First-principles data

* atomic H adsorbed on Mo(110) precovered with 9.1 C per nm², 1.75 nm² cell: optB88-vdW//rev-vdW-DF2 (remark: the same calculation in rev-vdW-DF2 missed its lab check on clean surfaces; the surface itself rearranges; the layer rearranges into a lower form than its reference; may include a further rebuilding of the surface; the clean surface's cell may differ in width) ΔE_ads relative to the clean surface (positive = weaker adsorption) -0.60 eV
* RuO4 on O-precovered Ru(0001) (9.8 O/nm²), periodic surface cell of 1.02 square nanometres: RPBE//rev-vdW-DF2 (remark: the same calculation in rev-vdW-DF2 missed its lab check on clean surfaces; an adsorbed state may be short-lived; it may split as it lands; a ligand has nearly left the adsorbed molecule; it binds differently on the clean surface) ΔE_ads relative to the clean surface (positive = weaker adsorption) 2.31 eV